{"formula": "clean (0001) surface of ruthenium", "case": "reaction Ru(cymene)(chd) → Ru(cymene)* + chd* (Ru(cymene)(chd) = (1,3-cyclohexadiene)(p-cymene)ruthenium), 10 Pa gas pressure, 1.01 nm² cell", "xc": "transition-state theory on r²SCAN+rVV10", "remark": "this method missed its lab check on sticking probabilities; a higher saddle may lie on the way; crowded by its periodic images", "log10 of the reverse rate constant in s⁻¹ (250 °C)": -0.4, "log10 of the reaction probability per collision (250 °C)": 0.0}
{"formula": "hydroxylated α-Al2O3(0001) surface (15.3 bridging OH nm⁻²)", "case": "reaction O-SiMe3* + TiCl4 → O-TiCl3* + SiMe3Cl (inhibitor's displacement; following O-H* + SiMe3(NMe2) → O-SiMe3* + HNMe2; the grafted Si is bonded to one O of the surface), lateral cell area of 1.37 nm²", "xc": "r²SCAN+rVV10", "remark": "not checked against measurements; other bonds change too", "activation barrier (from the adsorbed state) [eV]": 1.28, "transition-state energy (relative to the separated reactants) [eV]": 0.69, "reverse barrier (from the adsorbed products) [eV]": 0.74, "overall barrier (largest rise from any state to a later one, desorption included) [eV]": 1.28}